Nb2GeSiSb2 (P-4m2), (100) surface, ending in half a plane of NbGeSb over NbSiSb / r²SCAN / tensile surface stress averaged over directions: 1.5 N/m
ZrNbCo2 (P21/m), (10-1) surface, ending in Co over Zr / r²SCAN / tensile surface stress averaged over directions: 1.3 N/m
C15 NdPt2, (331) surface, terminated by a half-occupied layer of Pt, with Nd beneath / r²SCAN / tensile surface stress averaged over directions: 1.7 N/m
NbPS (#71), (010) surface, P-terminated, with Nb2S2 beneath / r²SCAN / tensile surface stress averaged over directions: 3.0 N/m
YRh4Si2 (#62), (001) surface, terminated by 2 Rh, with Y beneath / r²SCAN / tensile surface stress averaged over directions: 2.7 N/m
BaZnOS (Cmcm), (010) surface, ending in S over Ba / r²SCAN / tensile surface stress averaged over directions: 0.7 N/m
ZrCuSn2 (P4/nmm), (100) surface, ending in ZrCuSn2 over ZrCuSn2 / r²SCAN / tensile surface stress averaged over directions: 1.6 N/m
β-MnNi, (111) surface, terminated by a half-occupied layer of Ni, with Mn beneath / r²SCAN / tensile surface stress averaged over directions: 2.5 N/m
NiAs-type AlP (P63/mmc), (10-10) surface, ending in half a plane of Al over P / r²SCAN / tensile surface stress averaged over directions: -2.4 N/m
La2Cu2In (P4/mbm), (110) surface, ending in half a plane of In over La / r²SCAN / tensile surface stress averaged over directions: 0.3 N/m
RbHgSbSe3 (#14), (111) surface, RbHgSe-terminated, with Se beneath / r²SCAN+rVV10 / tensile surface stress averaged over directions: 0.1 N/m
Ca2Ir2InSn3 (#8), (010) surface, Ca2Ir2InSn3-terminated, with Ca2Ir2InSn3 beneath / r²SCAN / tensile surface stress averaged over directions: 1.5 N/m